Calculated properties

rhombohedral IrAlF6 (10-10) (R-3), thickness t = 7.1 Å
functional: DFT-r2SCAN
surface energy per unit area: 1.37 J/m2

monoclinic Pb5CdS6 (010) (C2/m), thickness t = 6.2 Å
functional: DFT (LDA)
remark: doubtful: it includes the strain energy of another functional's geometry
surface energy per unit area: 0.72 J/m2